We ran r²SCAN+rVV10 on the band of the O-H stretch of hydrogen-bonded OH bonded to Ga (one mode per cell) at the reacting site after the step O-H* + Si(OEt)4 → O-Si(OEt)3* + EtOH on amorphous InGaZnO4 with 6.9 OH/nm² (supercell cross-section 1.2 nm²) (remark: such values missed their lab check in r2SCAN+rVV10; one small patch, and a learned potential made the glass; the product may have lower forms; rough for a hydrogen-bonded group) and found that its Morse-corrected vibrational frequency is 3424 cm⁻¹. When the band of the O-H stretch of weakly hydrogen-bonded OH bonded to Si (the lower in wavenumber of 2 such; one mode per cell) at the reacting site after the step Hf-O-H* + AlMe3 → Hf-O-AlMe2* + CH4 (earlier: HfCl4 binds at O-H and loses Cl as HCl, then H2O replaces the grafted group's Cl with OH, releasing HCl (three times)) on hydroxylated α-cristobalite SiO2(101) (single silanols, 4.9 OH/nm²) (supercell cross-section 1.6 nm²) is calculated with r²SCAN+rVV10 (remark: such values missed their lab check in r2SCAN+rVV10; the product may have lower forms; rough for a hydrogen-bonded group), the Morse-corrected vibrational frequency is 3498 cm⁻¹.